Simulation summary

Within r2SCAN+rVV10, a top Y atom (originally bonded to 3 O and 3 F) carrying 1 HCOO (the surface has 1 F fewer) on fluorinated bixbyite Y2O3(111), with 3.1 F per nm² (1.94 nm² cell) (remark: a state may be metastable) is found to have a Bader charge on Y of 2.24 e, a summed ligand Bader charge of -0.83 e, a Δz(Y), outward positive of -0.04 Å, a shortest yttrium–surface bond length of 2.16 Å and a number of remaining Y–surface bonds of 5.